α-cristobalite SiO2(101) surface with 4.9 single silanols/nm², etch step (*NH)SiF(CH3)2 + HCl(g) → *NH2 + SiClF(CH3)2(g) (HCl breaking the last Si-N back bond), in-plane cell area of 1.63 nm² by r²SCAN+rVV10 (remark: the saddle covers only a later part of the step) => zero-point vibrational energy (ZPVE) correction to the barrier height from the adsorbed state 0.03 eV, ZPE correction to the transition-state energy relative to the separated reactants 0.17 eV